DFT results

## the gas-phase dissociative electron attachment e⁻ + InCl2(AsH3) → InCl(AsH3)⁻ + Cl
PBE0-D3(BJ)//ωB97X-D3(BJ) results
remark: not checked against measurements
thermochemical threshold energy at 0 K: 1.63 eV

## gas-phase dissociation BMeBr2⁻ → BBr2⁻ + CH3
ωB97M-V//ωB97X-D3(BJ) results
remark: not checked against measurements
dissociation energy at 0 K: 3.15 eV

## 4H-SiC (P6$_{3}$mc), vacancy-assisted diffusion of substitutional aluminum on silicon sites, path: the lowest for long-range travel within one plane, charge -1
PBEsol results
remark: a rival form or path lies close; the pair may not be bound; not checked against measurements
migration volume (positive if pressure raises the barrier): 10.2 Å³

## SiMe4 adsorbed on bare monoclinic ZrO2(-111), molecular adsorbate, areal density 0.75 nm⁻²
r²SCAN+rVV10 results
net Bader charge on the adsorbate: 0.02 e
vacuum level shift on adsorption: -0.43 eV

## diamond cubic Si (Fd-3m), Ir on Si's site, charge 0, spin 1/2, about C3v symmetry, nucleus: Si with 4 Si at 2.35 to 2.36 Å, 5.86 Å from the atom with the most spin, mean of 3 alike
PBEsol on HSE06 geometries results
remark: the isotropic part lacks core polarization
isotropic ²⁹Si hyperfine coupling a: -19.8 MHz
axial ²⁹Si hyperfine coupling b (A∥ = a + 2b): -2.98 MHz

## gas-phase F⁻ elimination from BF$_{3}$(OH$_{2}$)⁻ (a complex of weakly interacting fragments) to form BF$_{2}$(OH$_{2}$)
ωB97M-V//ωB97X-D3(BJ) results
remark: not checked against measurements
dissociation energy at 0 K: 4.17 eV

## amorphous In-Ga-Zn oxide (In:Ga:Zn = 1:1:2), O atom (bonded to 1 In, 1 Ga and 1 Zn at 1.91 to 2.17 Å), defect-free, quenched sample 4
r²SCAN results
remark: such values missed their lab check; a learned potential made the glass; the sign means little, as η is near 1
quadrupole coupling C_Q of ¹⁷O: -2.14 MHz
field-gradient asymmetry η: 0.90

## gas-phase electron-impact dissociative ionization e + ZrH$_{2}$F$_{2}$ → ZrH$_{2}$F⁺ + F + 2e
ωB97M-V//ωB97X-D3(BJ) results
remark: not checked against measurements
thermochemical threshold energy at 0 K: 14.41 eV

## non-crystalline Al$_{2}$O$_{3}$ with 7.2 surface OH groups per square nanometer, reaction O-H* + HfCpCl3 → O-Hf(C5H5)Cl2* + HCl (HfCpCl3 = trichloro(cyclopentadienyl)hafnium), cell footprint 1.11 nm²
HSE06-D3(BJ)//r²SCAN+rVV10 results
remark: not checked against measurements; one patch of a glass that a learned potential made; other bonds change too; the slab has a lower form
reaction energy (from the separated reactants to the adsorbed products): -1.33 eV
reaction energy (from the separated reactants to the separated products): -0.81 eV
desorption energy of the gaseous product: 0.52 eV

## amorphous In-Ga-O with In:Ga = 2:1, In atom (neighbours O at 2.06, 2.08, 2.15, 2.21, 2.25 and 2.57 Å; nearest metal In at 3.11 Å; 5.37 Å from the defect) at an O vacancy (charge +1; the missing O was bonded to 3 In and 1 Ga; nearest metals In at 1.9 Å, In at 2.1 Å, Ga at 2.2 Å, In at 2.7 Å and Ga at 3.3 Å)
HSE06 on r²SCAN geometries results
remark: not checked against measurements; a learned potential made the glass; this method's Ga and In couplings were 30 to 70% too small in two measured radicals; the isotropic part lacks core polarization; this form is never the stable one in HSE06
isotropic ¹¹⁵In hyperfine coupling: 46.7 MHz
principal ¹¹⁵In hyperfine value (smallest in size): 44.6 MHz
principal ¹¹⁵In hyperfine value (middle in size): 44.9 MHz
principal ¹¹⁵In hyperfine value (largest in size): 50.5 MHz

## greenockite (CdS), hafnium-for-cadmium substitution
HSE06 + a hydrogenic model with r²SCAN's band mass results
remark: spin-orbit coupling matters here, and is left out; not converged with the cell's size; less sure for a partly filled d or f shell
transition level above valence band (+2/+1): 2.11 eV
transition level below conduction band (+2/+1): 0.12 eV
transition level above valence band (+1/0): 2.20 eV
transition level below conduction band (+1/0): 0.03 eV

## BN (F-43m), P on B's site, charge +1, 1 unpaired electron
HSE06 results
on-site force constant of P (softest direction): 33.4 eV/Å²
on-site force constant of P (intermediate direction): 56.7 eV/Å²
on-site force constant of P (stiffest direction): 56.7 eV/Å²